## a-InGaZnO4, O atom (bonded to 1 In, 1 Ga and 1 Zn; 2.77 Å from the defect) at an O vacancy (charge +2; the missing O was bonded to 2 In and 1 Ga; nearest metals Ga at 2.4 Å, In at 2.5 Å, In at 2.5 Å, Ga at 3.0 Å and Zn at 3.1 Å)
LAK on r²SCAN geometries results
remark: such values missed their lab check; a learned potential made the glass
¹⁷O C_Q: -3.58 MHz